First-principles data

formula & space group & case & functional & remark & result \\
\hline
SnTa2O6 & C2/m & (110) surface plane, slab thickness = 7.1 Å & HISS+SOC & doubtful: the cells may differ in a second way, such as a distortion that only some of them made, so their differences needn't come from the stated change & calculated band gap 4.24 eV \\
Zr6C2N & P42/mnm & (101) surface plane, slab thickness = 9.5 Å & hybrid DFT (HSE06) & doubtful: it includes the strain energy of another functional's geometry & surface energy 2.49 J/m2 \\
Al3Cu2NiHfSc2 & Amm2 & (010) surface plane, slab thickness = 17.9 Å & DFT (r2SCAN) & - & density of states within about 0.2 eV of the Fermi level 0.546 states/eV per atom \\
AgPt2 & P21/m & (001) surface plane, slab thickness = 8.3 Å & hybrid DFT (HSE06) & - & calculated band gap 0.00 eV \\
Co3Mn2Ta & Cmmm & - & DFT (r2SCAN) & - & longitudinal speed of sound in a polycrystal 5.743 km/s; transverse speed of sound in a polycrystal 3.261 km/s; elastic Debye temperature 462.3 K \\
VMoS3Se & Pm & 2D sheet, N = 2 layers & r²SCAN+D3(BJ) & - & density of states within about 0.2 eV of the Fermi level 0.528 states/eV per atom \\
TaCoBa2O6 & Fm-3m & W substituting for Ta, site fraction 1/4 & DFT (r2SCAN) & - & density of states within about 0.4 eV of the Fermi level 0.288 states/eV per atom; spin polarisation near the Fermi level -90.03 %; net spin moment of the cell 15 μB; largest spin moment on one atom 3.042 μB \\
Sc2Pd2Ga & Immm & (100) surface, 6.4 Å film & hybrid DFT (HSE06) & doubtful: it includes the strain energy of another functional's geometry & surface energy 1.59 J/m2 \\
CuGeAsS & R3m & (11-20) surface, 7.6 Å film & hybrid DFT (HSE06) & - & ionization energy 5.59 eV \\
Zn2MgTe3 & Cc & (010) surface plane, slab thickness = 19.8 Å & hybrid DFT (HSE06) & - & ionization energy 5.84 eV \\
Al2GaRu3 & Cmmm & - & r²SCAN+SOC & - & formation energy -0.59 eV/atom \\
La4Zn4Si3Ge & Imm2 & - & DFT (LDA) & - & density of states within about 0.4 eV of the Fermi level 0.585 states/eV per atom \\
Ni3PtCo3 & P63/m & - & EAM (force field) & - & shear modulus (Hill average) 67.02 GPa; Young's modulus (Hill average) 180.2 GPa; elastic constant C11 284.5 GPa; elastic constant C12 164.8 GPa; elastic constant C13 126.5 GPa; elastic constant C33 327.1 GPa \\
Ga2NP & Pmc21 & (110) surface plane, slab thickness = 9.1 Å & hybrid DFT (HSE06) & - & mean distance to the nearest neighbour 2.003 Å; distance between the film's outermost nuclei 7.916 Å; shortest distance between two atoms 1.816 Å \\
Ni5Nb & F-43m & W substituting for Nb, site fraction 1/4 & r²SCAN+rVV10 & - & density of states within about 0.4 eV of the Fermi level 0.808 states/eV per atom \\
WV2HfN2 & P4mm & (110) surface plane, slab thickness = 4.3 Å & DFT (r2SCAN) & - & surface energy 2.08 J/m2 \\
SnIrSe4 & C2/m & 2D sheet, 1 layer thick & DFT (LDA) & doubtful: it includes the strain energy of another functional's geometry & formation energy -0.18 eV/atom \\
SnCu2Sr & R-3m & - & DFT (PBEsol) & without LO-TO splitting & highest zone-center phonon frequency 206 cm-1 \\
Ag3CuCs4O4 & Fmm2 & - & RS-DDH & - & calculated band gap 3.47 eV \\
Mg2TaN3 & Cmc21 & (100) surface, 15.2 Å film & hybrid DFT (HSE06) & - & surface energy 1.25 J/m2 \\
Pd2TeSe6 & P-31m & (0001) surface plane, slab thickness = 19.4 Å & HISS & - & calculated band gap 0.00 eV \\
PdSrF6 & R-3m & - & TASK & doubtful & mean electron effective mass 1.94 m_e \\
KAs2 & C2/m & (010) surface plane, slab thickness = 10.9 Å & MACE-MPA-0 (machine-learned potential) & - & surface energy 0.27 J/m2 \\
Cu2Sb2S5 & - & Ti substituting for Sb in a sheet, site fraction 1/8 & DFT (LDA) & doubtful: it includes the strain energy of another functional's geometry & substitution energy -3.16 eV \\
Cu2GeS3 & Imm2 & (100) surface plane, slab thickness = 3.7 Å & N12 & - & electron affinity 3.79 eV \\
CaNiO3 & I4/mcm & (100) surface, 10.1 Å film & DFT (r2SCAN) & - & mean distance to the nearest neighbour 1.937 Å; distance between the film's outermost nuclei 9.481 Å; shortest distance between two atoms 1.745 Å \\
Ti2IrRh5 & I4/mmm & - & DFT (LDA) & doubtful: it includes the strain energy of another functional's geometry & formation energy -0.66 eV/atom \\
GaCsP & Immm & - & hybrid DFT (HSE06) & doubtful: it includes the strain energy of another functional's geometry & formation energy -0.41 eV/atom \\
Si4CGe3 & P3m1 & (11-20) surface, 3.7 Å film & vdW-DF2 & - & electron affinity 4.58 eV \\
MoNiAs & P-62m & (10-10) surface, 20.6 Å film & DFT (LDA) & - & density of states within about 0.2 eV of the Fermi level 0.774 states/eV per atom \\
Ba2FeTaO6 & Fm-3m & neutral Fe-on-Ta antisite, 40-atom cell & hybrid DFT (HSE06) & not the ground state & calculated widest gap near the Fermi level 1.399 eV; calculated gap between filled and empty levels 1.399 eV; net spin moment of the cell 23 μB; largest spin moment on one atom 4.235 μB \\
Pd7Fe & Fm-3m & - & MS-PBEl & - & density of states within about 0.4 eV of the Fermi level 1.611 states/eV per atom; largest spin moment on one atom 1.270 μB \\